Calculated properties

With DFT (PBEsol), we obtain for Mg$_4$SrS$_2$O$_3$ (space group Cm, no. 8) an average volume per atom of 15.9 Å³/atom.
Calculations on AgAuZnSiSe4 (space group I-4) with HISS+SOC yield a calculated E$_g$ (direct) of 1.406 eV, an orientationally averaged effective hole mass (harmonic average) of 0.324 m₀, an arithmetic mean of the Voigt and Reuss shear moduli of 20.03 GPa, an E$_{Hill}$ of 54.42 GPa, a stiffness matrix element C11 of 80.58 GPa and a stiffness matrix element C12 of 52.54 GPa.
With DFT (PBEsol), we obtain for Ga$_2$S$_2$Te (space group Cc, no. 9) an electron effective mass m* of 0.25 m₀.
Calculations on α-FeBiO$_3$ with DD-PBE0 yield a net magnetization of 0.00 μB per atom. As measured, FeBiO3 (perovskite) has a saturation moment per atom of 0.01 μB (in a saturating field, 5 K, weak ferromagnetism of canted antiferromagnet, epitaxial film, SQUID magnetometry).
Calculations on ClLuO₄Sb₂ (space group No. 123) (+2.4% biaxial strain in the (100) plane, other dimensions held) with DFT (r2SCAN) (remark: without LO-TO splitting) yield a highest Γ-point phonon frequency of 558 cm^-1.
With EAM (force field), we obtain for Al$_3$CoTa$_2$ (space group R$\bar{3}$m, no. 166) (at 2.5 GPa) (remark: doubtful: it relaxed to a cell whose proportions differ from the given one's by over 8%) an average volume per atom of 15.7 Å³/atom.
Calculations on Sn$_3$GaIn$_2$Zn$_2$Sr$_2$ (space group C2, no. 5) with DFT (PBEsol) yield an incompressibility of 48 GPa.
With DFT (r2SCAN), we obtain for tetragonal BeCdSn₂P₄ (space group I-4, No. 82) a stiffness matrix element C13 of 53.28 GPa, a stiffness matrix element C33 of 113.6 GPa, a stiffness matrix element C44 of 53.40 GPa, an isotropic Poisson ratio (VRH) of 0.259, a polycrystalline longitudinal elastic wave velocity v$_l$ of 5.348 km/s and a speed of sound (shear waves, polycrystal) of 3.050 km/s.
Calculations on AuLaSrSTe$_2$ (space group Cmcm, no. 63) (-0.8% biaxial strain in the (001) plane) with DFT (PBEsol) yield a lowest zone-center optical phonon frequency (negative if imaginary) of 32.78 cm^-1.
With HSEsol, we obtain for NaHSe (space group C2, no. 5) a calculated bandgap energy of 3.49 eV.
Calculations on In$_2$Zn$_6$N (space group Fm$\bar{3}$m, no. 225) with DFT (r2SCAN) yield an average volume per atom of 15.7 Å³/atom.
With DFT (PBEsol), we obtain for Ni$_{10}$PdMn (space group C2/m, no. 12) an incompressibility of 218 GPa.
Calculations on Zn$_2$Rh$_3$Sb (space group P$\bar{3}$m1, no. 164) with OFR2 yield an average DOS within approximately ±0.2 eV of the Fermi level of 0.549 states/eV per atom.
With hybrid DFT (HSE06), we obtain for Cu$_3$Nb$_4$ (space group P6/mmm, no. 191) (remark: doubtful: it includes the strain energy of another functional's geometry) a formation energy from the elements of 0.08 eV per atom.
With DFT (r2SCAN), we obtain for Ruddlesden–Popper Ti$_3$Sr$_4$O$_{10}$ (-0.5% biaxial strain in the (001) plane) a (001) out-of-plane strain of 0.333 %.
With MACE-MPA-0 (machine-learned potential), we obtain for RbB$_3$S$_5$ (space group P1, no. 1) an incompressibility of 23 GPa.
With MACE-MPA-0 (machine-learned potential), we obtain for SnAgBaSb (space group Cmcm, no. 63) (on the lattice of BaCuSnSb) a lowest zone-center optical phonon frequency (negative if imaginary) of -34.07 cm^-1.
Calculations on Ga$_2$InSb$_2$P (space group Cmc2$_1$, no. 36) with AK13 yield an orientationally averaged effective hole mass (harmonic average) of 0.128 m₀.
With DFT (r2SCAN), we obtain for Pb2Ge2STe3 (space group R3m) (+3.6% biaxial strain in the (0001) plane) a calculated E$_g$ (direct) of 1.030 eV.
With r²SCAN+D3(BJ), we obtain for Na4H4TeS3 (space group Cm) (remark: without LO-TO splitting) a highest Γ-point phonon frequency of 4310 cm^-1.
With DFT (PBEsol), we obtain for InAu$_2$Ta$_2$ (space group I4/mmm, no. 139) (on the lattice of Ta2Rh2In) an average DOS within approximately ±0.2 eV of the Fermi level of 0.945 states/eV per atom, a free-carrier plasma energy averaged over all directions of 4.992 eV, an intraband plasma energy for polarisation parallel to the basal plane of 5.458 eV, a c-axis unscreened plasma energy of 3.895 eV, a direction-averaged ρλ of 9.134 10⁻¹⁶ Ω m² and an in-plane ρλ product of 7.635 10⁻¹⁶ Ω m².
Calculations on Rh$_3$Ru (space group Cmmm, no. 65) with DFT (r2SCAN) yield a lowest zone-center optical phonon frequency (negative if imaginary) of 123.2 cm^-1, a λ of 0.491 and an electronic MFP λ$_e$ (T = 300 K) of 5.956 nm.
Calculations on RbCsPtC2 (space group P3m1) with DFT (LDA) yield an average volume per atom of 25.6 Å³/atom.
Calculations on ZnAg$_2$SiSSe$_3$ (space group Cm, no. 8) (-0.8% biaxial strain in the (100) plane) with hybrid DFT (HSE06) yield an average volume per atom of 23.3 Å³/atom.
With DFT (r2SCAN), we obtain for MnWV$_2$Ta$_2$ (space group P4mm, no. 99) an average volume per atom of 14.8 Å³/atom.
Calculations on InMo$_3$ (space group Pm$\bar{3}$n, no. 223) with DFT (PBEsol) (remark: without LO-TO splitting) yield a highest Γ-point phonon frequency of 242 cm^-1.
Calculations on Zn$_6$Mo (space group Fm$\bar{3}$m, no. 225) with TM yield an average volume per atom of 15.5 Å³/atom.
With SevenNet-l3i5 (machine-learned potential), we obtain for NbTaHf$_2$Ge$_2$ (space group Immm, no. 71) an ω$_{max}$(Γ) of the simulation cell of 250.4 cm^-1.
Calculations on RbClF2 (space group C2/m) (on the lattice of CsClF2) with DFT (r2SCAN) yield a static dielectric constant κ of 7.8.
Calculations on PtMnO$_4$ (space group I4$_1$md, no. 109) with PBEsol+SOC (remark: not the ground state) yield a calculated bandgap energy of 0.00 eV.
Calculations on NaLi2TlI4 (space group Cmmm) with DFT (r2SCAN) (remark: doubtful: two programs disagree under PBEsol) yield an electron effective mass m* of 0.44 m₀.
Calculations on PbSnCo (space group Ima2, no. 46) with DFT (PBEsol) yield an average volume per atom of 19.0 Å³/atom.